First-principles data

r2SCAN meta-GGA gives Be2CaP2 (P-3m1, trigonal) an energy offset between the first and second valence bands of 0.00 eV. r2SCAN meta-GGA predicts that CoRhY3 (P21/m, monoclinic) has an electric field gradient Vzz at Co of -3.35 ×10²¹ V/m², an EFG asymmetry (Co) of 0.22, a magnitude of CQ(Co) of 34.0 MHz, a highest zero-field quadrupole resonance frequency of the Co nuclei of 7.25 MHz, an electric field gradient Vzz at Rh of -7.93 ×10²¹ V/m² and an EFG asymmetry (Rh) of 0.78. r2SCAN meta-GGA gives AuIrSe2 (R-3m, rhombohedral) a B/G of 3.43, a speed of sound (longitudinal) of 3.80 km/s, a transverse sound velocity of 1.74 km/s, a mean acoustic wave velocity of 1.96 km/s, a Debye temperature (ΘD) of 208 K and a theoretical minimum κL of 0.51 W/(m K). r2SCAN+rVV10 gives BiCs3Te6Tm2 (C2/m, monoclinic) an occupation n_5s per Te atom of 1.8, a tellurium 5s band centre (filled states only, valence band top at zero) of -9.96 eV, an occupation n_5p per Te atom of 4.8 and a tellurium 5p band centre (filled states only, valence band top at zero) of -1.42 eV. r2SCAN meta-GGA gives GaIr4Si3Zr2 (P-4m2, tetragonal) a magnitude of CQ(Ga) of 7.68 MHz and a highest zero-field quadrupole resonance frequency of the Ga nuclei of 3.84 MHz. r2SCAN meta-GGA gives Pd3Pt2Zn3 (Immm, orthorhombic) a ħω_p of 5.40 eV, a root-mean-square Fermi velocity of 6.99 ×10⁵ m/s, an interconnect figure of merit ρλ of 12.6 ×10⁻¹⁶ Ω m², a smallest principal plasma frequency of 4.89 eV, a maximum plasma frequency of 6.26 eV and a product of bulk resistivity and mean free path (ρ0λ) along the optimal axis of 9.74 ×10⁻¹⁶ Ω m². r2SCAN+U gives CsKMnF4 (I4mm) a conduction-band effective mass of 0.51 m_0. r2SCAN meta-GGA predicts that Hf4ZnZr (P4/mmm, tetragonal) has an elastic constant C11 of 176 GPa, an elastic constant C12 of 51.4 GPa, an elastic constant C13 of 87.1 GPa, an elastic constant C33 of 132 GPa, an elastic constant C44 of 72.8 GPa and an elastic constant C66 of 32.8 GPa.